DFT results

PBEsol run on SbVTe4 (space group Pmn21), (100) surface, 3.6 Å film finished: ionization energy = 5.02 eV
PBEsol run on YIn₂N₃ (010) (space group Immm), 7.2 Å thick film finished: ionization energy = 4.14 eV
HSE06@PBE run on GaAl2P2As (space group Imm2), (010) surface, 11.7 Å film finished: ionization energy = 5.74 eV
PBEsol run on monoclinic LiYO₂ (010), 12.2 Å thick film finished: ionization energy = 4.57 eV
optB88-vdW run on AlBN₂, (112̄0) surface slab, slab thickness ca. 7 Å, Miller indices {110} referred to the underlying cubic lattice finished: ionization energy = 5.10 eV
HSE06 run on SnGeSi (001) (space group C2/m), 10.6 Å film with H-terminated surfaces finished: ionization energy = 5.03 eV
HSE06@PBE run on SnSi₂Ge₃ (010) (space group Imm2), 12.0 Å film with H-terminated surfaces finished: ionization energy = 4.46 eV
HSE06 run on PtPdSe₄ (010) (space group P2₁/c), 11.8 Å thick film finished: ionization energy = 5.08 eV
HSE06@PBE run on β-Si3N4 (space group P63/m), (0001) surface, 4.4 Å film finished: ionization energy = 6.75 eV
LAK run on BaHCl (barium hydride chloride), (100) surface slab, thickness of about 9 Å, with substitution of the outermost Ba by Sr finished: ionization energy = 5.91 eV
PW91 run on rhombohedral germanium(II) telluride (112̄0), 4.2 Å thick film finished: ionization energy = 4.47 eV
r2SCAN+D3(BJ) run on InTe (indium(II) telluride) (space group R3m), isolated sheet, thickness 1 layer finished: ionization energy = 5.68 eV